Computed values

MgIn2SnAs4 [I-42m] | DFT-LDA (remark: without LO-TO splitting) | highest-frequency Γ mode without LO–TO splitting 300 cm-1
WMo2Cr [F-43m], -1.5% biaxial strain in the (001) plane | DFT-LDA (remark: without LO-TO splitting) | highest-frequency Γ mode without LO–TO splitting 276 cm-1
Cu3Au-type ScIr<sub>3</sub> | r2SCAN meta-GGA (remark: without LO-TO splitting) | highest-frequency Γ mode without LO–TO splitting 261 cm-1
hexagonal ScPdSi [No. 194] | DFT (PBEsol) (remark: without LO-TO splitting) | highest-frequency Γ mode without LO–TO splitting 348 cm-1